Crystal	Space group	System	Method	Remark	Result	experimental value
Cu2NF	P-4m2, no. 115	ε_biax = -2.4% in the (001) plane	PET-MAD-S 1.6 (machine-learned potential)	-	cell volume per atom 11.1 Å3/atom	-
Al3N2P	Amm2, no. 38	-	HSE06@PBE	-	calculated minimum direct energy gap 1.520 eV	-
Pd2Si	P63/mmc, no. 194	-	DFT-PBE	without LO-TO splitting	ω_max(Γ) 311 cm⁻¹	-
Mg5In	P-62m	+1.5% uniaxial strain along [0001]	DFT-PBEsol	-	density of states within about 0.2 eV of the Fermi energy 0.471 states/eV per atom	-
Sb2Te3	R-3m	+1% biaxial strain in the (0001) plane	PBE+D3(BJ)	-	lattice parameter along the a axis 4.317 angstrom; lattice parameter c 29.50 angstrom; crystallographic density D_x 6.554 g/cm3; mean NN distance 3.045 angstrom; shortest center-to-vertex distance in the Te coordination polyhedron 3.016 angstrom; maximum distance from Te to its first-shell neighbors 3.159 angstrom	unstrained Sb2Te3 (rhombohedral, R-3m): density 6.5 g/cm³; unstrained Sb2Te3 (tetradymite, R-3m): a = 4.25, c = 30.3 Å (298 K)
VSe2	-	sheet	DFT-PBEsol	-	ΔE_f -0.70 eV per atom	-
PbCaZrNbO6	F-43m, no. 216	-	DFT-PBE	-	cell volume per atom 13.9 Å3/atom	-
GaInAsSb	P3m1, no. 156	-	DFT-PBEsol	-	stiffness matrix element C44 21.97 GPa	-
NaSmNi4Si2	P-6m2	-	PET-OMat-S (machine-learned potential)	-	ΔE_f -0.43 eV per atom	-
TaSi3C4	P3m1, no. 156	uniaxial strain ∥ [0001]: -1.6%	DFT-PBE	-	calculated energy gap 0.00 eV	-
FeMo2	P-3m1, no. 164	P-3m1 ordering, 67% unlike pairs	r2SCAN+rVV10	doubtful: it includes the strain energy of another functional's geometry	relative energy vs. the P-3m1 ordering with 50% heteroatomic pairs 35.41 meV/atom	-
WGeSi	Cmcm, no. 63	-	PET-OMAD-S (machine-learned potential)	-	cell volume per atom 14.1 Å3/atom	-
Hf2Ti2AlN3	P-3m1, no. 164	-	DFT-PBE	-	density of states within about 0.4 eV of the Fermi energy 0.292 states/eV per atom	-
InGaAl2O6	Cm, no. 8	-	PW91	doubtful: it includes the strain energy of another functional's geometry	ΔE_f -2.24 eV per atom	-
Mn2CoNiSb2	R3m, no. 160	(11-20) in-plane biaxial strain of +1.6%, no out-of-plane cell relaxation	MACE-MPA-0 (machine-learned potential)	-	strain energy 6.708 meV/atom; ⟨σ_∥⟩ (tension positive) 3.765 GPa	-
PtZnSi	F-43m, no. 216	-	DFT-PBEsol	-	min. optical phonon freq. at Γ (imag. as negative) 192.7 cm⁻¹	-